Computed values

| Compound | Space group | System | Functional | Remark | Result | lab value |
|---|---|---|---|---|---|---|
| Ge3Si7C2 | P3m1 | - | r2SCAN meta-GGA | - | density of electronic states g(E) within roughly 0.4 eV on either side of the Fermi level 0.079 states/eV per atom | - |
| O32 Pb2 Ta15 | No. 148 | - | HSE06 hybrid DFT | - | density of electronic states g(E) within roughly 0.4 eV on either side of the Fermi level 0.099 states/eV per atom | - |
| ordered Mn$_{5}$Ge$_{1.5}$Si$_{1.5}$ | No. 189 | - | PBEsol+DMFT | - | maximum dynamically screened moment of a d shell in the paramagnetic state 3.007 μ_B; largest instantaneous d-shell moment m$_{inst}$ 3.289 μ_B | - |
| Bi2 Ca1 O4(001) slab | No. 12 | 12.2 Å film | r2SCAN meta-GGA | - | IP 5.80 eV | - |
| ordered AlP$_{0.5}$Sb$_{0.5}$ | No. 122 | As-on-Sb substitution, 1 in 16 | r²SCAN+rVV10 | - | calculated maximum gap around the Fermi energy 1.456 eV; calculated HOMO-LUMO gap 1.456 eV | - |
| B12 Ba1 Y1 | No. 225 | K-on-Ba substitution, 1 in 4 | DFT (PBEsol) | - | density of electronic states g(E) within roughly 0.4 eV on either side of the Fermi level 0.064 states/eV per atom | - |
| ordered Ag$_{2}$Si$_{0.5}$Ge$_{0.5}$S$_{3}$ | No. 8 | - | r2SCAN meta-GGA | - | heat of formation -0.39 eV/atom | - |
| Al3 B2 N5 | No. 44 | - | DFT (PBEsol) | - | heat of formation -1.20 eV/atom | - |
| C1 Ge1 Si1 | No. 109 | - | r²SCAN+SOC | - | calculated band gap 0.00 eV | - |
| Mg1 O4 S1 | No. 216 | - | MS1 | - | energy at which optical absorption first reaches 10 per micrometre 8.756 eV; 589 nm reflectivity 2.506 %; optical constant n at 589 nm 1.376; imaginary part of the refractive index at 589 nm 0.000; optical constant n at 193 nm 1.484; imaginary part of the refractive index at 193 nm 0.000 | Mg1 O4 S1 (rhombic): refractive index = 1.56 (at 589 nm) |
| ordered Mg$_{0.5}$Zn$_{0.5}$Pd | No. 123 | - | PET-OMAD-S (machine-learned potential) | without LO-TO splitting | highest optical phonon frequency at Γ 272 cm-1 | - |
| Ti2Co4Al3 | P-3m1 | neutral Ti-on-Co antisite (8-fold site), 36-atom cell | r²SCAN+rVV10 | - | density of electronic states g(E) within roughly 0.4 eV on either side of the Fermi level 0.425 states/eV per atom; electron spin polarization in an energy window around E$_{F}$ 33.38 %; M$_{tot}$ per cell 16.35 μ_B; largest single-site spin moment (m$_{max}$) 1.299 μ_B | - |
| Ba2 O7 V2 | No. 2 | - | DSH | - | calculated maximum gap around the Fermi energy 6.466 eV; calculated HOMO-LUMO gap 6.466 eV | - |
| ordered W$_{0.4}$Mo$_{0.6}$S$_{0.4}$Se$_{1.6}$ | No. 8 | freestanding sheet, 1 layer | r²SCAN+D3(BJ) | - | energy of cleavage 0.45 J/m2 | - |
| Al2 In3 N1 P4(010) slab | No. 8 | 5.9 Å film | DFT (PBEsol) | - | E$_{vac}$ − E$_{CBM}$ 4.62 eV | - |
| Cu2GeS3 | Fdd2 | (010) surface, 11.2 Å film | DFT (PBEsol) | - | IP 5.09 eV | - |